{"compound": "ordered In0.25Ga0.75N", "space_group": "Pmm2, orthorhombic", "system": "at 8 GPa", "method": "GGA-PBEsol", "V/N [Å^3/atom]": 11.8}